Computed values

Ta$_{2}$CrRh (P4/mmm) | r2SCAN meta-GGA | average interband contribution to Im(ε) in the 800–2500 nm range 37
La$_{2}$Ir$_{4}$InGe$_{3}$ (P$\bar{4}$m2) | r2SCAN meta-GGA | average interband contribution to Im(ε) in the 800–2500 nm range 31
Ti3Se3S (P63/m) | r2SCAN meta-GGA | average interband contribution to Im(ε) in the 800–2500 nm range 24
MgPd$_{15}$In$_{4}$ (P4/mmm) | r2SCAN meta-GGA | average interband contribution to Im(ε) in the 800–2500 nm range 31
Pd$_{8}$Al$_{2}$Ge (C2/m) | r2SCAN meta-GGA | average interband contribution to Im(ε) in the 800–2500 nm range 37
La$_{2}$ScNiRh$_{2}$Sn$_{3}$ (Amm2) | r2SCAN meta-GGA | average interband contribution to Im(ε) in the 800–2500 nm range 26
Hf4Ni4Si7 (I4/mmm) | r2SCAN meta-GGA | average interband contribution to Im(ε) in the 800–2500 nm range 34
RhPd$_{3}$Cu$_{12}$ (P4/mmm) | r2SCAN meta-GGA | average interband contribution to Im(ε) in the 800–2500 nm range 25
TiTa$_{2}$V$_{2}$B$_{6}$ (Cmmm) | r2SCAN meta-GGA | average interband contribution to Im(ε) in the 800–2500 nm range 39
LaRhIn2 (Cmcm) | r2SCAN meta-GGA | average interband contribution to Im(ε) in the 800–2500 nm range 24
Ta7V6 (R-3m) | r2SCAN meta-GGA | average interband contribution to Im(ε) in the 800–2500 nm range 51
YPt$_{2}$Ge (Pnma) | r2SCAN meta-GGA | average interband contribution to Im(ε) in the 800–2500 nm range 24